Simulation summary

Within r2SCAN + spin-orbit coupling, FrRbHgF4 (I4mm) is found to have a hole-band spin splitting of 1 meV, a spin-splitting parameter α of the valence band of 0.07 eV Å and a conduction-band spin splitting Δ$_{c}$ of 0.00 meV.